Simulation summary

Task: estimate the PBEsol result for a (113)-oriented CuSb₂Y surface in P4/nmm, tetragonal.
Answer: work function Φ 4.25 eV

Task: estimate the r2SCAN result for a (130)-oriented CdEr₄S₂ surface in Cmcm, orthorhombic.
Answer: work function Φ 3.27 eV

Q: What does r2SCAN give for a (101̄2)-oriented C40 Si₂Ta surface in P6₄22, hexagonal?
A: The work function Φ is 4.87 eV.
When Si2Ta (P6222) is measured, the work function is 4.71 eV (298 K).

Q: What does r2SCAN give for a (101)-oriented orthorhombic Ni₃Sn₂ surface (spin-unpolarized)?
A: The work function Φ is 4.65 eV.

Q: What does r2SCAN give for a (041)-oriented Mn₂Pd₅Zn surface in Pbam, orthorhombic?
A: The work function Φ is 4.60 eV.

Task: estimate the r2SCAN+rVV10 result for a (011̄2)-oriented BiSn₃Te₄ surface in R3̄m, rhombohedral.
Answer: work function Φ 4.02 eV

Q: What does r2SCAN give for a (112)-oriented Fe₃Pd₈ surface in C2/m, monoclinic?
A: The work function Φ is 4.65 eV.

Q: What does r2SCAN give for a (211̄)-oriented Mo₂O₆W surface in P2₁/c, monoclinic?
A: The work function Φ is 4.06 eV.